DFT results

ωB97M-V//r²SCAN+rVV10 run on AlN (10-10) surface, otherwise clean, reaction SiH4(g) + NH2* → NH(SiH3)* + H2(g) (exchange with a surface group; the two bonds swap partners) at a surface Al atom, H bonded to a neighbouring N, A = 1.23 nm² per cell (remark: not checked against measurements; other bonds change too) finished: reaction energy after desorption of the gaseous product, relative to the separated reactants = -0.85 eV, reaction energy from separated reactants to adsorbed products, before desorption = -1.11 eV, ΔE_des of the gaseous product = 0.25 eV